Calculated properties

Crystal	Symmetry	System	Method	avg. Si–O separation (3 O neighbours, Si of the defect nearer to its closest O) [Å]	Mean Si–O distance over 3 neighbors of the defect Si with the longer nearest-O distance [Å]
monoclinic HfO2	P21/c	Si on Hf's site next to Si on Hf's site, charge 0, C1 symmetry	RPBE at r2SCAN's lattice	1.675	1.770